Pt (space group Fm-3m, cubic), point defect S_i, 1 bar S2 atmosphere, in the absence of compound formation
functional: PBEsol on rescaled r2SCAN geometries
remark: not checked against measurements; run without spin, though r2SCAN would give the crystal moments; the small cell strains the interstitial, raising its energy
log10 of the solubility in S atoms per host atom (100 °C): -31.7
log10 of the solubility in S atoms per host atom (400 °C): -19.8
log10 of the solubility in S atoms per host atom (800 °C): -14.2

conversion of adsorbed AlH(CH3)2 and adsorbed NiCl2 into adsorbed AlH(CH3)2Cl and adsorbed NiCl on Al-terminated Ni2Al3(10-11)
functional: RPBE//rev-vdW-DF2
remark: this method puts whole depositions too far uphill
reaction energy (each species adsorbed separately): -0.05 eV

cluster of 4 Bi atoms on the bare TaC(100) surface, no chemical reaction with the support
functional: r2SCAN+rVV10
remark: this method missed its lab check
energy of the heaped or upright form less the flat-lying form: 1.00 eV

one P atom on free-standing monolayer h-BN with a single B vacancy whose 3 rim atoms are replaced by O
functional: transition-state theory on rev-vdW-DF2 on r2SCAN+rVV10 geometries
remark: not checked against measurements; bonds of the sheet break open; the atom probably desorbs more easily than it passes; assumes that the spin changes freely; rough, by a factor of ten or more; no tunnelling
log10 of the rate of crossing the barrier through the sheet in s⁻¹ (from where it lands, 25 °C): -22.7
log10 of the rate of crossing the barrier through the sheet in s⁻¹ (from where it lands, 400 °C): -4.3

fluorine interstitial (F_i) in a-In-Ga-Zn-O with In:Ga:Zn = 5:1:3, at a site where it rests at charge -1 as a fluoride ion, with F bonded to Ga at 2.10 Å, In at 2.33 Å, Zn at 2.35 Å, In at 2.48 Å, Fermi level at the conduction band minimum, against ½F2
functional: HSE06
remark: a learned potential made the glass; not checked against measurements; one site in one model
formation energy (charge -1): -3.19 eV

reaction Co(tmeda)Cl2* → Co(CH3N(CH2)CH2CH2N(CH3)CH3)Cl2* + H* on Si-terminated CoSi2(111) precovered with 8.1 Cl per nm², 1.49 nm² cell, tmeda: tetramethylethylenediamine
functional: RPBE//rev-vdW-DF2
remark: the barrier may be far too high, as the path may not begin at the reactant's lowest pose; the surface itself rearranges; the clean surface was searched harder than the layer; it binds differently on the clean surface
energy of the transition state less that on the clean surface, both relative to the gas: 2.51 eV

C (space group Fd-3m), Be on C's site next to S on C's site, charge -1, spin 1/2, about Cs symmetry, nucleus: C with 4 C at 1.54 to 1.56 Å, 2.96 Å from the atom with the most spin
functional: HSE06
isotropic ¹³C hyperfine coupling a: 27.3 MHz
axial ¹³C hyperfine coupling b (A∥ = a + 2b): 1.05 MHz
net spin on the atom (in its Voronoi cell): 0.011 electrons
net s spin on the atom (in its PAW sphere): 0.003 electrons
net p spin on the atom (in its PAW sphere): 0.003 electrons

HfO2(-111) (monoclinic, hydroxylated, 2.3 terminal OH + 2.3 bridging OH + 2.3 H2O per nm²), O atom (bonded to H and C, and to Hf of the surface) of intact adsorbed MeOH, surface coverage 0.76 nm⁻²
functional: r2SCAN ΔSCF on r2SCAN+rVV10 geometries
remark: not checked against measurements
core-level O 1s binding-energy shift (relative to O bonded to H and C in gaseous MeOH): -0.43 eV
initial-state part of the O 1s shift (relative to O bonded to H and C in gaseous MeOH): 1.58 eV
final-state (screening) part of the O 1s shift (relative to O bonded to H and C in gaseous MeOH): -2.01 eV

second transition state in the aqueous cleavage of the Nb-N bond of NbO(OH)2-NHNbO(OH)2 (a cluster model of the oxidised surface of a nitride of Nb) by H2O2 (keeping its O-O bond), 3 further explicit waters, etchant at 1 mol/L, a path on which the metal first binds the new group; at this point: H transfer
functional: B3LYP-D4/C-PCM
magnitude of the imaginary frequency: 154 cm-1

reaction HI* → H* + I* on Mo(110) precovered with 2.3 (Cp) per nm², cell cross-section 1.75 nm^2
functional: harmonic transition-state theory on r2SCAN+rVV10//rev-vdW-DF2
remark: the same calculation in rev-vdW-DF2 missed its lab check on clean surfaces' barriers; any barrier to entering the layer is left out; the saddle is mainly another motion than the bond's breaking
log10 of the reaction probability per collision from the gas (300 °C, if the layer doesn't block it): 0.0

amorphous Si2N2O, reaction Si-N + CH3OH → Si-OCH3 + H-N of one molecule with one Si-N bond, at one 1.75 Å bond picked as typical, with the attacked Si bonded to 1 O and 3 N, and the leaving N to 3 Si at angles of 87° and 134° to the bond
functional: r2SCAN on r2SCAN+rVV10 geometries
remark: barely checked against measurements; a learned potential made the glass; other bonds change too; probably about 0.2 eV too low, to judge by coupled cluster on molecules; the attacked bond doesn't fully break
transition-state energy (relative to the free gas and the empty glass): 3.34 eV

Ni3Si (space group Pm-3m, cubic), point defect Ge_Si, chemical potentials bounded by the elemental phases or spontaneous vacancy formation, competing compounds not considered
functional: optB86b-vdW on r2SCAN geometries
remark: not checked against measurements
solution energy (Ni-rich, Ge from bulk Ge): -1.14 eV
solution energy (Si-rich, Ge from bulk Ge): 0.66 eV